[HSEsol] KLi2NbS4 in I-42m, No. 121: computed smallest direct gap = 3.04 eV, calculated density = 2.47 g/cm³, energy above the lowest-energy combination of other phases = 61 meV/atom
[HSE06+D3] Cd2GeS4 in I-42m, No. 121: computed smallest direct gap = 3.32 eV, computed band gap with SOC = 3.21 eV, calculated density = 4.19 g/cm³, energy above the lowest-energy combination of other phases = 8 meV/atom
[hybrid DFT (HSE06)] GeWO4 in Cmmm, No. 65: computed smallest direct gap = 1.56 eV, calculated density = 8.68 g/cm³, energy above the lowest-energy combination of other phases = 120 meV/atom
[hybrid DFT (HSE06)] Er6PtI10 in P-1 (remark: 4f levels left out): computed smallest direct gap = 1.36 eV, computed band gap with SOC = 1.19 eV
[hybrid DFT (HSE06)] Ba3Bi2Se6 in C2/m, No. 12: computed smallest direct gap = 1.28 eV, computed band gap with SOC = 0.87 eV
[hybrid DFT (HSE06)] CuAlI4 in I-4, No. 82: computed smallest direct gap = 3.84 eV, computed band gap with SOC = 3.56 eV
[hybrid DFT (HSE06)] Na2AuAs in Cmcm, No. 63: computed smallest direct gap = 0.81 eV, computed band gap with SOC = 0.68 eV
[hybrid DFT (HSE06)] Ba3Y2MoO9 in Immm, No. 71: computed smallest direct gap = 2.78 eV, computed band gap with SOC = 2.76 eV
[hybrid DFT (HSE06)] KIn3Te5 in P2_13, No. 198: computed smallest direct gap = 1.55 eV
[hybrid DFT (HSE06)] Na2BiInS4 in P2/c, No. 13: computed smallest direct gap = 3.03 eV, computed band gap with SOC = 2.20 eV
[HSEsol] Sn2Ge3O8 in R-3m, No. 166: computed smallest direct gap = 4.59 eV, computed band gap with SOC = 4.28 eV, calculated density = 4.80 g/cm³, energy above the lowest-energy combination of other phases = 75 meV/atom
[hybrid DFT (HSE06)] Hf2TiO6 in P-1: computed smallest direct gap = 5.14 eV